Relaxed structures from a DFT study of interstitial Ti at the Frank partial of vacancy type in Si (Fd-3m)

They can include metastable forms and reference structures, such as a clean host or a free molecule. Learned potentials proposed many of the starting structures, and made any amorphous part.

The defect in the dipole's cell (Si616Ti, charge +2, net moment 0.9 μB), relaxed in r2SCAN:
617
Lattice="21.269 -20.057 -2.2998 19.0102 20.057 1.6686 0 0 15.3992" pbc="T T T"
Si 31.868 -7.054 -0.556
Si 34.044 -6.05 -0.58
Si 34.058 -3.654 -0.596
Si 29.552 -3.28 -0.645
Si 36.291 -2.788 -0.609
Si 29.718 -10.595 -0.45
Si 23.003 -13.385 -0.357
Si 23.029 -11.035 -0.365
Si 25.256 -10.169 -0.398
Si 25.279 -7.814 -0.404
Si 20.737 -7.301 -0.361
Si 27.469 -6.832 -0.45
Si 20.719 -4.996 -0.362
Si 27.463 -4.469 -0.445
Si 16.337 -4.171 -0.35
Si 22.92 -4.227 -0.373
Si 18.587 -1.137 -0.379
Si 18.453 -17.275 -0.315
Si 20.724 -16.522 -0.333
Si 20.749 -14.172 -0.331
Si 16.208 -13.308 -0.283
Si 16.21 -10.949 -0.284
Si 18.49 -10.337 -0.324
Si 18.498 -8.019 -0.337
Si 14.019 -6.882 -0.291
Si 14.031 -4.548 -0.333
Si 22.723 -1.952 -0.306
Si 11.764 -9.713 -0.182
Si 11.728 -7.324 -0.157
Si 24.838 -1.149 -0.228
Si 24.665 1.111 -0.177
Si 26.898 1.403 -0.152
Si 7.359 -6.051 -0.077
Si 7.391 -3.634 -0.038
Si 9.66 -2.886 -0.045
Si 2.826 -0.38 0.05
Si 0.579 0.395 0.031
Si 7.312 0.442 0.132
Si 9.547 -0.348 0.24
Si 30.736 -3.876 1.326
Si 32.927 -2.862 1.327
Si 13.169 -1.368 1.27
Si 33.081 -0.424 1.274
Si 39.716 -0.378 1.319
Si 30.905 0.415 1.259
Si 37.472 0.397 1.306
Si 30.724 -6.316 1.368
Si 15.447 -1.138 1.425
Si 32.936 3.685 1.406
Si 32.948 6.094 1.436
Si 26.376 -13.254 1.538
Si 26.402 -10.878 1.523
Si 28.582 -9.878 1.481
Si 28.617 -7.488 1.472
Si 24.131 -7.133 1.531
Si 24.129 -4.802 1.541
Si 26.322 -3.845 1.51
Si 15.42 1.129 1.523
Si 28.553 7.366 1.522
Si 28.523 9.754 1.531
Si 21.872 -17.285 1.59
Si 24.128 -16.487 1.576
Si 17.335 -14.116 1.633
Si 24.148 -14.124 1.566
Si 19.61 -13.417 1.601
Si 19.632 -11.078 1.596
Si 21.886 -10.312 1.565
Si 15.119 -10.088 1.649
Si 21.903 -7.978 1.559
Si 15.109 -7.745 1.63
Si 17.399 -7.24 1.592
Si 17.414 -4.942 1.576
Si 19.633 -4.228 1.567
Si 12.963 -3.657 1.591
Si 19.595 -1.922 1.557
Si 26.146 -1.536 1.649
Si 21.737 -1.15 1.615
Si 17.527 1.952 1.592
Si 30.678 2.978 1.551
Si 23.946 4.194 1.647
Si 26.267 6.901 1.609
Si 21.802 10.361 1.65
Si 24.083 10.981 1.618
Si 24.096 13.343 1.629
Si 12.845 -10.635 1.726
Si 21.677 1.151 1.662
Si 17.356 4.232 1.671
Si 12.773 4.422 1.734
Si 26.254 4.561 1.655
Si 19.556 5.01 1.659
Si 19.548 7.316 1.67
Si 14.993 7.81 1.71
Si 21.786 8.043 1.65
Si 15.027 10.17 1.715
Si 17.254 11.045 1.686
Si 17.285 13.397 1.687
Si 19.539 14.189 1.667
Si 19.568 16.539 1.677
Si 21.841 17.293 1.667
Si 8.413 -6.993 1.832
Si 10.658 -6.368 1.793
Si 10.659 -3.949 1.839
Si 23.818 1.927 1.775
Si 12.805 6.801 1.752
Si 10.569 10.597 1.767
Si 3.979 -3.55 1.916
Si 6.249 -2.801 1.904
Si 27.834 0.155 1.854
Si 4 2.802 1.95
Si 10.692 3.147 1.93
Si 6.235 3.663 1.937
Si 6.245 6.057 1.91
Si 8.422 7.058 1.875
Si 6.199 -0.388 2.032
Si 3.963 0.41 1.986
Si 10.559 0.683 2.22
Si 29.777 -0.681 3.012
Si 12.596 -0.12 3.138
Si 36.292 -2.787 3.243
Si 36.368 -0.393 3.238
Si 34.151 0.415 3.217
Si 31.866 -7.049 3.295
Si 34.044 -6.048 3.269
Si 34.056 -3.653 3.254
Si 29.598 -3.147 3.255
Si 34.063 2.828 3.313
Si 36.326 3.576 3.29
Si 29.719 -10.594 3.4
Si 25.293 -7.798 3.449
Si 27.482 -6.792 3.407
Si 27.51 -4.413 3.419
Si 16.441 -1.899 3.371
Si 14.21 1.583 3.441
Si 29.624 4.051 3.423
Si 29.63 6.445 3.436
Si 31.883 7.037 3.372
Si 18.458 -17.274 3.539
Si 20.727 -16.52 3.52
Si 20.753 -14.169 3.521
Si 23.007 -13.381 3.494
Si 23.034 -11.029 3.486
Si 18.489 -10.337 3.526
Si 25.262 -10.157 3.453
Si 18.501 -8.017 3.513
Si 20.742 -7.294 3.488
Si 20.731 -4.987 3.487
Si 14.031 -4.546 3.518
Si 16.337 -4.171 3.5
Si 22.934 -4.211 3.473
Si 22.788 -1.929 3.52
Si 18.584 -1.136 3.471
Si 18.53 1.164 3.519
Si 25.179 7.771 3.542
Si 25.174 10.117 3.533
Si 27.446 10.676 3.475
Si 16.197 -13.316 3.564
Si 16.207 -10.954 3.565
Si 14.02 -6.88 3.56
Si 24.91 -1.113 3.572
Si 20.671 1.939 3.578
Si 27.331 3.682 3.576
Si 13.974 3.872 3.635
Si 20.651 4.245 3.578
Si 16.161 4.824 3.605
Si 22.871 4.965 3.576
Si 16.16 7.152 3.627
Si 22.888 7.263 3.571
Si 18.386 8 3.6
Si 18.406 10.332 3.605
Si 13.886 10.886 3.647
Si 20.658 11.102 3.58
Si 13.915 13.264 3.642
Si 20.685 13.441 3.586
Si 16.141 14.138 3.616
Si 22.962 14.143 3.562
Si 16.164 16.502 3.616
Si 18.421 17.302 3.606
Si 11.764 -9.71 3.668
Si 11.729 -7.323 3.694
Si 24.888 1.151 3.672
Si 11.668 7.493 3.689
Si 11.708 9.884 3.686
Si 7.359 -6.051 3.773
Si 7.391 -3.634 3.812
Si 9.659 -2.886 3.805
Si 27.178 1.374 3.759
Si 9.549 3.895 3.849
Si 9.562 6.326 3.799
Si 2.828 -0.38 3.901
Si 0.582 0.395 3.884
Si 7.368 2.877 3.865
Si 7.311 0.442 3.982
Si 9.546 -0.347 4.091
Si 30.75 0.381 4.983
Si 13.167 -1.368 5.12
Si 32.983 -0.423 5.081
Si 30.726 -6.322 5.224
Si 30.745 -3.892 5.181
Si 32.921 -2.863 5.175
Si 39.728 -0.379 5.178
Si 37.489 0.399 5.169
Si 32.902 3.664 5.245
Si 28.581 -9.876 5.33
Si 28.618 -7.486 5.322
Si 15.444 -1.138 5.273
Si 30.631 2.924 5.27
Si 32.933 6.083 5.279
Si 21.872 -17.285 5.442
Si 24.128 -16.486 5.428
Si 24.149 -14.124 5.416
Si 19.604 -13.421 5.449
Si 26.376 -13.253 5.388
Si 19.629 -11.082 5.445
Si 26.402 -10.877 5.373
Si 21.883 -10.315 5.415
Si 21.9 -7.982 5.409
Si 17.398 -7.241 5.44
Si 24.127 -7.137 5.381
Si 17.416 -4.942 5.424
Si 24.123 -4.809 5.39
Si 19.636 -4.227 5.413
Si 26.312 -3.858 5.365
Si 12.962 -3.656 5.441
Si 19.615 -1.92 5.393
Si 21.764 -1.149 5.44
Si 15.416 1.128 5.369
Si 17.521 1.953 5.436
Si 28.554 7.379 5.372
Si 28.521 9.76 5.39
Si 17.327 -14.122 5.48
Si 15.114 -10.094 5.497
Si 15.108 -7.749 5.479
Si 26.08 -1.569 5.525
Si 21.713 1.151 5.492
Si 17.356 4.233 5.519
Si 23.95 4.187 5.497
Si 26.252 4.572 5.49
Si 19.556 5.011 5.506
Si 26.268 6.907 5.461
Si 19.547 7.317 5.519
Si 21.786 8.044 5.498
Si 21.802 10.362 5.498
Si 17.254 11.045 5.536
Si 24.083 10.981 5.466
Si 24.096 13.343 5.478
Si 17.285 13.397 5.538
Si 19.54 14.189 5.517
Si 19.569 16.539 5.528
Si 21.841 17.294 5.517
Si 12.84 -10.643 5.574
Si 10.658 -6.368 5.643
Si 23.863 1.912 5.573
Si 12.773 4.422 5.585
Si 12.805 6.801 5.601
Si 14.993 7.81 5.56
Si 15.027 10.169 5.566
Si 10.568 10.601 5.616
Si 8.412 -6.992 5.685
Si 10.658 -3.949 5.688
Si 8.422 7.058 5.725
Si 3.979 -3.55 5.767
Si 6.249 -2.8 5.755
Si 27.706 0.133 5.785
Si 3.961 0.41 5.839
Si 4 2.803 5.801
Si 10.692 3.148 5.78
Si 6.234 3.663 5.788
Si 6.245 6.057 5.761
Si 6.198 -0.387 5.884
Si 10.56 0.683 6.07
Si 29.706 -0.664 6.823
Si 12.597 -0.12 6.988
Si 34.091 0.406 7.033
Si 31.867 -7.053 7.147
Si 34.043 -6.047 7.118
Si 34.055 -3.651 7.101
Si 29.59 -3.136 7.09
Si 36.288 -2.788 7.091
Si 36.328 -0.393 7.069
Si 36.31 3.57 7.135
Si 29.718 -10.593 7.249
Si 16.447 -1.9 7.213
Si 34.039 2.82 7.152
Si 29.627 3.983 7.231
Si 31.875 7.025 7.218
Si 23.003 -13.383 7.344
Si 23.032 -11.031 7.335
Si 25.26 -10.158 7.302
Si 25.292 -7.799 7.298
Si 20.736 -7.3 7.337
Si 27.482 -6.793 7.258
Si 20.724 -4.993 7.336
Si 27.511 -4.416 7.267
Si 16.336 -4.171 7.347
Si 22.925 -4.218 7.322
Si 18.592 -1.137 7.306
Si 14.211 1.583 7.29
Si 29.629 6.402 7.262
Si 27.445 10.679 7.328
Si 18.443 -17.277 7.385
Si 20.718 -16.523 7.369
Si 20.747 -14.172 7.369
Si 16.191 -13.323 7.412
Si 16.202 -10.96 7.414
Si 18.484 -10.342 7.375
Si 18.496 -8.023 7.362
Si 14.018 -6.883 7.408
Si 14.031 -4.548 7.366
Si 22.747 -1.938 7.377
Si 24.855 -1.116 7.437
Si 18.534 1.164 7.355
Si 20.675 1.938 7.399
Si 27.321 3.678 7.412
Si 20.649 4.244 7.425
Si 22.866 4.965 7.417
Si 22.887 7.263 7.417
Si 25.175 7.777 7.387
Si 18.386 7.999 7.449
Si 25.173 10.121 7.384
Si 20.659 11.101 7.43
Si 20.686 13.44 7.437
Si 22.962 14.143 7.412
Si 11.762 -9.716 7.515
Si 11.728 -7.327 7.542
Si 24.831 1.149 7.527
Si 13.976 3.871 7.484
Si 16.163 4.824 7.455
Si 16.161 7.151 7.476
Si 11.668 7.494 7.538
Si 11.707 9.886 7.536
Si 18.406 10.332 7.455
Si 13.886 10.887 7.497
Si 13.915 13.264 7.491
Si 16.141 14.137 7.467
Si 16.164 16.5 7.466
Si 18.421 17.301 7.457
Si 7.358 -6.05 7.624
Si 9.563 6.326 7.649
Si 7.391 -3.633 7.663
Si 9.66 -2.886 7.655
Si 0.583 0.395 7.743
Si 27.109 1.383 7.651
Si 7.369 2.878 7.715
Si 9.549 3.895 7.699
Si 2.829 -0.38 7.757
Si 7.313 0.442 7.832
Si 9.547 -0.347 7.941
Si 30.727 0.365 8.81
Si 32.962 -0.428 8.926
Si 30.734 -3.885 9.019
Si 32.914 -2.866 9.021
Si 13.174 -1.368 8.968
Si 39.702 -0.378 9.024
Si 37.449 0.395 9.012
Si 30.723 -6.32 9.07
Si 15.453 -1.138 9.12
Si 30.624 2.901 9.113
Si 32.892 3.655 9.093
Si 32.927 6.074 9.125
Si 26.375 -13.254 9.237
Si 26.401 -10.878 9.222
Si 28.58 -9.878 9.18
Si 28.617 -7.489 9.171
Si 24.122 -7.141 9.229
Si 24.115 -4.815 9.238
Si 26.304 -3.867 9.21
Si 19.589 -1.925 9.245
Si 15.423 1.128 9.216
Si 28.555 7.35 9.207
Si 28.524 9.741 9.233
Si 21.868 -17.286 9.288
Si 24.126 -16.487 9.275
Si 17.322 -14.127 9.329
Si 24.148 -14.125 9.264
Si 19.6 -13.425 9.299
Si 19.625 -11.085 9.294
Si 21.879 -10.318 9.264
Si 15.11 -10.1 9.346
Si 21.895 -7.986 9.258
Si 15.103 -7.754 9.328
Si 17.393 -7.246 9.289
Si 17.409 -4.947 9.273
Si 19.628 -4.231 9.262
Si 12.963 -3.657 9.29
Si 21.729 -1.151 9.292
Si 21.661 1.149 9.336
Si 17.53 1.951 9.278
Si 23.938 4.192 9.343
Si 26.242 4.577 9.324
Si 26.263 6.909 9.305
Si 21.786 8.041 9.347
Si 21.801 10.36 9.349
Si 24.082 10.982 9.316
Si 24.095 13.344 9.329
Si 12.835 -10.649 9.422
Si 26.051 -1.581 9.37
Si 23.795 1.922 9.409
Si 17.358 4.23 9.369
Si 12.775 4.42 9.433
Si 19.558 5.008 9.356
Si 12.806 6.799 9.449
Si 19.548 7.315 9.368
Si 14.994 7.809 9.41
Si 15.028 10.169 9.415
Si 17.255 11.044 9.386
Si 17.286 13.397 9.388
Si 19.54 14.188 9.367
Si 19.568 16.538 9.379
Si 21.841 17.293 9.368
Si 8.413 -6.995 9.531
Si 10.658 -6.369 9.492
Si 10.659 -3.949 9.537
Si 10.57 10.598 9.468
Si 3.98 -3.551 9.617
Si 6.249 -2.8 9.605
Si 27.669 0.123 9.625
Si 10.694 3.146 9.629
Si 6.235 3.664 9.637
Si 6.246 6.058 9.61
Si 8.422 7.059 9.575
Si 6.202 -0.388 9.734
Si 3.967 0.41 9.689
Si 4.002 2.802 9.651
Si 10.564 0.682 9.919
Si 29.675 -0.661 10.662
Si 12.603 -0.119 10.837
Si 34.051 -3.654 10.947
Si 29.584 -3.14 10.934
Si 36.284 -2.79 10.942
Si 36.301 -0.395 10.927
Si 34.05 0.396 10.895
Si 31.872 -7.066 10.983
Si 34.043 -6.051 10.966
Si 34.027 2.812 11.002
Si 36.302 3.565 10.986
Si 29.72 -10.6 11.096
Si 25.289 -7.801 11.146
Si 27.479 -6.796 11.106
Si 27.505 -4.418 11.112
Si 16.443 -1.901 11.068
Si 14.219 1.583 11.139
Si 29.609 3.96 11.085
Si 29.628 6.386 11.11
Si 31.871 7.017 11.064
Si 18.446 -17.277 11.233
Si 20.72 -16.522 11.216
Si 20.748 -14.172 11.218
Si 23.003 -13.383 11.192
Si 23.031 -11.032 11.184
Si 18.481 -10.346 11.225
Si 25.26 -10.16 11.151
Si 18.491 -8.027 11.211
Si 20.731 -7.305 11.186
Si 20.714 -4.999 11.184
Si 14.03 -4.549 11.217
Si 16.335 -4.172 11.198
Si 22.913 -4.225 11.168
Si 22.713 -1.949 11.224
Si 18.587 -1.138 11.166
Si 18.52 1.163 11.211
Si 27.301 3.684 11.247
Si 25.174 7.777 11.234
Si 25.172 10.122 11.233
Si 27.446 10.674 11.17
Si 16.191 -13.328 11.263
Si 16.198 -10.964 11.263
Si 14.018 -6.884 11.258
Si 24.814 -1.121 11.271
Si 24.755 1.143 11.347
Si 20.658 1.939 11.256
Si 13.976 3.871 11.334
Si 20.65 4.245 11.278
Si 16.163 4.822 11.305
Si 22.869 4.965 11.272
Si 16.162 7.15 11.326
Si 22.886 7.263 11.269
Si 18.387 7.998 11.299
Si 18.406 10.33 11.305
Si 13.887 10.886 11.345
Si 20.659 11.1 11.279
Si 13.915 13.264 11.338
Si 20.686 13.439 11.287
Si 16.141 14.138 11.316
Si 22.962 14.142 11.262
Si 16.161 16.502 11.315
Si 18.418 17.301 11.307
Si 11.763 -9.716 11.364
Si 11.727 -7.327 11.392
Si 27.014 1.402 11.43
Si 11.671 7.489 11.386
Si 11.711 9.878 11.382
Si 7.359 -6.052 11.472
Si 7.392 -3.634 11.512
Si 9.661 -2.886 11.504
Si 9.55 3.894 11.548
Si 9.564 6.324 11.497
Si 2.826 -0.38 11.6
Si 0.579 0.394 11.582
Si 7.37 2.877 11.564
Si 7.315 0.442 11.682
Si 9.549 -0.348 11.79
Si 30.686 0.328 12.679
Si 30.748 -3.928 12.84
Si 13.171 -1.367 12.819
Si 32.94 -0.442 12.816
Si 37.464 0.395 12.85
Si 30.731 -6.349 12.907
Si 32.915 -2.883 12.877
Si 39.711 -0.379 12.866
Si 28.582 -9.887 13.026
Si 28.617 -7.501 13.014
Si 26.292 -3.866 13.049
Si 15.449 -1.139 12.973
Si 30.624 2.894 12.98
Si 32.898 3.647 12.955
Si 32.923 6.071 12.974
Si 28.549 7.359 13.041
Si 21.87 -17.286 13.137
Si 24.127 -16.488 13.124
Si 24.147 -14.125 13.114
Si 19.604 -13.422 13.148
Si 26.375 -13.256 13.086
Si 19.627 -11.083 13.144
Si 26.4 -10.882 13.07
Si 21.881 -10.318 13.113
Si 21.893 -7.986 13.106
Si 17.395 -7.245 13.14
Si 24.12 -7.142 13.077
Si 17.41 -4.945 13.124
Si 24.105 -4.815 13.085
Si 19.63 -4.231 13.115
Si 12.963 -3.656 13.14
Si 19.595 -1.924 13.104
Si 15.422 1.128 13.071
Si 17.529 1.951 13.139
Si 28.522 9.749 13.08
Si 17.328 -14.122 13.18
Si 15.114 -10.097 13.197
Si 15.104 -7.751 13.178
Si 25.979 -1.585 13.218
Si 21.738 -1.152 13.157
Si 21.649 1.149 13.194
Si 17.356 4.231 13.22
Si 23.947 4.195 13.203
Si 26.256 4.581 13.172
Si 19.556 5.009 13.207
Si 26.26 6.914 13.156
Si 19.548 7.315 13.22
Si 21.786 8.042 13.198
Si 21.801 10.36 13.199
Si 17.254 11.044 13.235
Si 24.082 10.981 13.167
Si 24.096 13.343 13.179
Si 17.285 13.396 13.237
Si 19.54 14.188 13.216
Si 19.568 16.538 13.227
Si 21.841 17.293 13.217
Si 12.837 -10.642 13.274
Si 10.659 -6.369 13.342
Si 27.577 0.134 13.338
Si 23.783 1.928 13.254
Si 12.774 4.42 13.284
Si 12.806 6.8 13.301
Si 14.994 7.808 13.26
Si 15.028 10.169 13.265
Si 10.572 10.589 13.311
Si 8.413 -6.994 13.381
Si 10.659 -3.95 13.387
Si 8.423 7.054 13.423
Si 3.979 -3.551 13.466
Si 6.249 -2.801 13.453
Si 3.963 0.409 13.535
Si 4 2.802 13.499
Si 10.693 3.147 13.48
Si 6.235 3.662 13.486
Si 6.245 6.055 13.458
Si 6.2 -0.388 13.581
Si 10.562 0.682 13.77
Si 29.475 -0.904 14.354
Si 12.6 -0.12 14.688
Si 34.104 0.405 14.733
Si 36.338 -0.394 14.765
Si 36.313 3.571 14.837
Si 16.443 -1.9 14.92
Si 34.044 2.817 14.859
Si 31.889 7.023 14.92
Ti 29.333 1.408 15.03
Si 14.215 1.583 14.992
Si 29.661 4.036 15.022
Si 29.63 6.45 14.958
Si 27.446 10.675 15.021
Si 18.53 1.164 15.07
Si 20.671 1.94 15.125
Si 27.314 3.702 15.108
Si 20.647 4.245 15.128
Si 22.865 4.967 15.124
Si 22.887 7.265 15.12
Si 25.177 7.774 15.091
Si 18.386 7.999 15.15
Si 25.173 10.119 15.085
Si 20.659 11.101 15.13
Si 20.685 13.44 15.136
Si 22.962 14.143 15.112
Si 13.975 3.871 15.185
Si 16.162 4.823 15.155
Si 16.161 7.151 15.177
Si 11.669 7.493 15.238
Si 11.708 9.883 15.235
Si 18.406 10.331 15.155
Si 13.885 10.887 15.195
Si 13.914 13.265 15.189
Si 16.14 14.137 15.165
Si 16.162 16.501 15.163
Si 18.419 17.301 15.154
Si 9.563 6.325 15.348
Si 7.368 2.877 15.414
Si 9.549 3.895 15.398
